Calculated properties

rVV10 gives a free-standing 2D crystal of orthorhombic NbCoTe₂ (Cmce, no. 64) (2 layers) a density of states within about 0.2 eV of the Fermi level of 0.906 states/eV per atom.

DFT-r2SCAN gives a substitutional Cr impurity at the Co site in L12 TaCo₃ (Pm3̄m, no. 221) (1 in 24) (remark: doubtful: the cells may be in different spin or electronic states, so their differences needn't come from the stated change) a substitution energy of -0.02 eV.

GAM gives tetragonal MoRuAl (I4mm, no. 107) a density of states within about 0.4 eV of the Fermi level of 0.510 states/eV per atom.

DFT-PBEsol predicts that the (10-11) surface of Sn3Sb2Se6 (P-31m) (9.3 Å film) has a mean distance to the nearest neighbour of 2.700 Å, a distance between the film's outermost nuclei of 7.738 Å and a shortest distance between two atoms of 2.593 Å.